DFT results

Crystal  Symmetry  Functional  Remark  Calculated band gap [eV]
LuCuZn2Te4  No. 160  r²SCAN+rVV10  -  0.59
Mg2HfZr3N6  No. 194  r2SCAN  -  0.00
Pr2Dy2Bi2O8BrCl  No. 99  HSE06  4f levels left out  2.91
CsGaTe2  I4/mcm  DD-RSH-CAM with spin-orbit coupling  -  1.86